Computed values

formula & space group & case & method & result \\
\hline
Sc5Ag4Cd & P4/mmm, #123 & - & DFT-HSE06 & elastic stiffness constant C44 54.07 GPa; Voigt-Reuss-Hill Poisson ratio ν_VRH 0.302; isotropic aggregate VP 4.559 km/s; transverse elastic wave velocity in the polycrystal 2.429 km/s; Debye temperature from elastic constants 294.7 K \\
Cu3AgO4 & Cmmm, #65 & - & RPA@r²SCAN & relative energy E_rel (reference: Fmmm ordering) 25.57 meV/atom \\
C15 ZrCo2 & Fd-3m, #227 & ε_biax = +0.5% in the (001) plane & DFT-PBEsol & lowest zone-center optical phonon frequency (negative if imaginary) 104.9 cm^-1 \\
Y4SeS2 & R-3m & - & rev-vdW-DF2 & formation energy -1.80 eV per atom \\
MgGeAs2 (magnesium germanium arsenide) & P-4m2, #115 & - & MN12-SX & calculated Eg 0.00 eV \\
In3Al2P3Sb2 & Imm2 & +1% uniaxial strain along [100] & SCAN & calculated min. direct gap 0.690 eV \\
VW3C2N2 & P3m1 & - & DFT-r2SCAN & V/N 9.9 Å³/atom \\
Fe2ZnSi & P4/mmm, #123 & - & MS-B86bl & V/N 11.1 Å³/atom \\